Calculated properties

HNEtMe adsorbed on amorphous SiO2 with 4.1 OH per nm², 0.69 intact molecules per nm²; ωB97M-V//r²SCAN+rVV10 (remark: the same calculation in r2SCAN+rVV10 missed its lab check; one small patch, and a learned potential made the glass; the surface is metastable, as it has a lower form; at best metastable, as a reacted form is lower in r2SCAN+rVV10); binding energy to the surface (negative if bound) -1.02 eV